Calculated properties

r2SCAN + Boltzmann transport with a constant mean free path gives Heusler Ni2ScAl (relaxed using the r2SCAN functional) (remark: this method missed its lab check) a Hall carrier density at 295 K from the absolute value of the average Hall coefficient of 4.84 ×10²² cm⁻³ and a Hall mobility μH at 295 K per nanometer of mean free path of 1.44 cm²/(V s).
LAK + Boltzmann transport with a constant mean free path predicts that Y5Si3C (P6_3/mcm) (relaxed using the r2SCAN functional) (remark: the same calculation in r2SCAN missed its lab check; so anisotropic that a polycrystal's value can lie far from the mean) has a Hall carrier density at 295 K from the absolute value of the average Hall coefficient of 1.44 ×10²² cm⁻³ and a Hall mobility μH at 295 K per nanometer of mean free path of 1.35 cm²/(V s).
HSE06 + Boltzmann transport with a constant mean free path predicts that La3HfSb5 (P6_3/mcm) (relaxed using the r2SCAN functional) (remark: the same calculation in r2SCAN missed its lab check; without dispersion, so weakly bound layers or chains may lie too far apart; may not be converged; so anisotropic that a polycrystal's value can lie far from the mean) has a Hall carrier density at 295 K from the absolute value of the average Hall coefficient of 0.514 ×10²² cm⁻³ and a Hall mobility μH at 295 K per nanometer of mean free path of 2.98 cm²/(V s).
HSE06 + Boltzmann transport with a constant mean free path predicts that CsCl-type MgTl (relaxed using the r2SCAN functional) (remark: the same calculation in r2SCAN missed its lab check) has a Hall carrier density at 295 K from the absolute value of the average Hall coefficient of 9.79 ×10²² cm⁻³ and a Hall mobility μH at 295 K per nanometer of mean free path of 0.739 cm²/(V s).
r2SCAN + Boltzmann transport with a constant mean free path gives LuCu4Al8 (I4/mmm) (r2SCAN structure) (remark: this method missed its lab check; the bands' parts of the mean Hall coefficient nearly cancel, so unequal scattering could change even its sign) a Hall carrier density at 295 K from the absolute value of the average Hall coefficient of 6.80 ×10²² cm⁻³ and a Hall mobility μH at 295 K per nanometer of mean free path of 0.540 cm²/(V s).
r2SCAN + Boltzmann transport with a constant mean free path predicts that Cu3Au-type Pt3In (relaxed using the r2SCAN functional) (remark: this method missed its lab check) has a Hall carrier density at 295 K from the absolute value of the average Hall coefficient of 2.52 ×10²² cm⁻³ and a Hall mobility μH at 295 K per nanometer of mean free path of 2.54 cm²/(V s).
HSE06 + Boltzmann transport with a constant mean free path gives Chevrel phase LiMo6S8 (relaxed using the r2SCAN functional) (remark: the same calculation in r2SCAN missed its lab check) a Hall carrier density at 295 K from the absolute value of the average Hall coefficient of 7.47 ×10²² cm⁻³ and a Hall mobility μH at 295 K per nanometer of mean free path of 0.238 cm²/(V s).
PBEsol + Boltzmann transport with a constant mean free path predicts that LuCoGe2 (Cmcm) (r2SCAN structure, axes a < c < b) (remark: the same calculation in r2SCAN missed its lab check; so anisotropic that a polycrystal's value can lie far from the mean) has a Hall carrier density at 295 K from the absolute value of the average Hall coefficient of 3.81 ×10²² cm⁻³ and a Hall mobility μH at 295 K per nanometer of mean free path of 1.29 cm²/(V s).